Task: estimate the HISS result for a (100)-oriented surface of MgCd4Se5 (I-4) (9.6 Å film).
Answer: electron affinity 4.43 eV

Q: What does HLE16 give for a (110)-oriented surface of In2SbBi (I-42d) (9.4 Å film)?
A: The electron affinity is 4.68 eV.

Q: What does r2SCAN give for a (10-10)-oriented surface of Ca2PbBr6 (P-31m) (12.6 Å film)?
A: The electron affinity is 2.54 eV.

Task: estimate the PBEsol result for a (001)-oriented surface of Pb2SnS3 (Immm) (12.4 Å film).
Answer: electron affinity 3.39 eV

Task: estimate the r²SCAN+D3(BJ) result for a (010)-oriented surface of Ga3AlBAs5 (Cm) (5.8 Å film).
Answer: electron affinity 4.96 eV

Task: estimate the revTPSS result for a two-dimensional (2D) nanosheet of titanium trisulfide (TiS3) (Cmcm) (1 layer).
Answer: electron affinity 5.05 eV

Task: estimate the PBEsol result for a (110)-oriented surface of Ra2CaWO6 (Fm-3m) (9.0 Å film) (remark: doubtful: the cell isn't fully relaxed).
Answer: electron affinity 2.86 eV

Q: What does HSE12s+SOC give for a (100)-oriented surface of LuCuO3 (Pnma) (12.2 Å film)?
A: The electron affinity is 5.11 eV.

Task: estimate the HSE06 result for a (010)-oriented surface of Cd5SSeTe3 (Cm) (6.7 Å film).
Answer: electron affinity 3.63 eV

Q: What does r2SCAN give for a (100)-oriented surface of Rb2AgVSe4 (Fddd) (7.4 Å film)?
A: The electron affinity is 4.05 eV.

Task: estimate the LDA result for a (100)-oriented surface of BaSrSi (Pnma) (8.4 Å film).
Answer: electron affinity 0.63 eV

Q: What does LDA give for a (010)-oriented surface of Pb4CdS5 (Immm) (11.7 Å film)?
A: The electron affinity is 3.52 eV.

Task: estimate the LDA result for a (100)-oriented surface of Hg2As3Br (C2/c) (8.0 Å film).
Answer: electron affinity 4.15 eV

Task: estimate the LDA result for a (100)-oriented surface of BeZnS2 (Pna2_1) (15.5 Å film).
Answer: electron affinity 3.38 eV

Q: What does GAM give for the (010) surface of Mg6SSe5 (C2/m) (17.2 Å film)?
A: The electron affinity is 3.82 eV.

Q: What does HISS give for a (11-20)-oriented surface of InGa4P5 (R3m) (5.9 Å film)?
A: The electron affinity is 4.72 eV.

Task: estimate the HISS result for a (100)-oriented surface of GdCuOSe (P4/nmm) (3.9 Å film).
Answer: electron affinity 2.72 eV

Q: What does PBEsol give for a (11-20)-oriented surface of Mg2STe (R3m) (8.5 Å film)?
A: The electron affinity is 3.38 eV.

Task: estimate the HSE06 result for a (100)-oriented surface of iridium tetrafluoride (IrF4) (Fdd2) (11.7 Å film).
Answer: electron affinity 6.88 eV

Q: What does HSE06 give for a (11-20)-oriented surface of copper indium sulfide (CuInS2) (R3m) (9.7 Å film)?
A: The electron affinity is 4.28 eV.
In the lab, CuInS2 (chalcopyrite, I-42d) shows an electron affinity of 4.04 eV.

Q: What does HSE06 give for a (10-10)-oriented surface of GdPdSb (P6_3mc) (7.9 Å film) (remark: doubtful)?
A: The electron affinity is 4.28 eV.

Q: What does PBEsol give for a (100)-oriented surface of Ca2MoO5 (C2) (12.9 Å film)?
A: The electron affinity is 2.92 eV.

Task: estimate the r²SCAN+SOC result for the (010) surface of SrO3 (Aea2) (12.9 Å film).
Answer: electron affinity 1.83 eV

Task: estimate the r2SCAN result for a (100)-oriented surface of indium phosphide (InP) (P4_2/mnm) (7.2 Å film).
Answer: electron affinity 3.91 eV
Measurements on InP (F-43m) find an electron affinity of 4.3 eV ((100) face, cleaned and annealed surface, UV photoemission).

Task: estimate the TASK result for a (010)-oriented surface of MgHgS2 (Pmc2_1) (21.0 Å film).
Answer: electron affinity 4.11 eV

Task: estimate the PBEsol result for a (10-10) surface slab of Rb2AgRhCl6 (about 12 Å thick (on the ordered crystal's own axes), with K for the outermost Rb).
Answer: electron affinity 3.65 eV

Q: What does HLE17 give for an antimony substitutional on sulfur (next to 2 Te and 1 Zr) in a sheet of ZrTeS4 (1 in 48) (remark: doubtful: the cells may differ in a second way, such as a distortion that only some of them made, so their differences needn't come from the stated change)?
A: The electron affinity is 7.06 eV.

Q: What does r2SCAN give for the (101) surface of K2OsO2Cl4 (I4/mmm) (10.8 Å film)?
A: The electron affinity is 4.36 eV.

Task: estimate the r2SCAN result for the (100) surface of Cu2AlBS4 (I-4) (7.6 Å film).
Answer: electron affinity 4.23 eV

Q: What does HISS give for a (11-20)-oriented surface of Na6AsBi (P-6m2) (7.9 Å film)?
A: The electron affinity is 3.32 eV.

Task: estimate the TM result for the (100) surface of HgZnSeTe (Pmn21) (4.3 Å film).
Answer: electron affinity 3.58 eV

Task: estimate the HSE06 result for a (110)-oriented surface of PbSn2SSe2 (I4/mmm) (8.9 Å film).
Answer: electron affinity 3.46 eV